Simulation summary

compound & space group & case & method & calculated energy gap [eV] \\
\hline
As1 In6 P3 Sb2 & P3m1, #156 & - & HSE06 & 0.0 \\
C22H12Se4 & P-1 & on the lattice of C22H12S4 & SG4 & 1.3 \\
Mg4 N1 Sc2 & I4/mmm, #139 & - & HSE03 & 0.0 \\
C14H8Se2 & Pbca & at 4 GPa & HISS & 3.0 \\
In3 Mn1 Ni2 & P4/mmm, #123 & at 1.5 GPa & HSE06 & 0.0 \\
CH4N2O & Pnma & at 6 GPa & TASK & 6.2 \\
Mn1 Sb2 Ti1 & P-3m1, #164 & - & HSE12 & 0.0 \\
ScGeTe4 & Cmc21 & at 1.5 GPa & HSE06 & 0.0 \\
Al1 Mn1 Sn1 & P4/nmm, #129 & parallel magnetic moments & HSE06 & 0.0 \\
Al2 Ga1 In2 N5 & I-4m2, #119 & - & HSE06 & 2.1 \\
Ag1 O5 Te2 & C2/c, #15 & biaxially strained by +1.6% in the (001) plane & PBEsol+D3(BJ) & 0.0 \\
Fe1 Hf2 In1 & P4/mmm, #123 & - & SG4 & 0.0 \\